Q: What does SevenNet-l3i5 (machine-learned potential) give for Zr3GeO8 in P4/mmm (remark: without LO-TO splitting)?
A: The top zone-centre optical mode is 669 cm^-1.

Task: estimate the PET-OMAD-S (machine-learned potential) result for tetragonal SiMoN2 in No. 123 (remark: without LO-TO splitting).
Answer: top zone-centre optical mode 500 cm^-1

Task: estimate the DFT (PBE) result for tetragonal Cd2AsH in No. 123 (remark: without LO-TO splitting).
Answer: top zone-centre optical mode 475 cm^-1

Q: What does PET-OMAD-S (machine-learned potential) give for tetragonal Cs2AgSbI6 (cesium silver antimony iodide) in No. 123 (remark: without LO-TO splitting)?
A: The top zone-centre optical mode is 118 cm^-1.